First-principles data

Calculations on C13H11Cl2NO4 (space group P-1) with r2SCAN+rVV10 yield a nitrogen 2p occupation number per atom of 3.5, a N 2p-band center vs. VBM (occupied states) of -7.26 eV, a chlorine 3p occupation number per atom of 5.1 and a Cl 3p-band center vs. VBM (occupied states) of -3.62 eV.

With HSE06, we obtain for Sr3Se2S (space group Immm, #71) a calculated direct gap Eg^dir of 3.60 eV and a bandgap calculated with spin–orbit coupling (SOC) of 3.04 eV.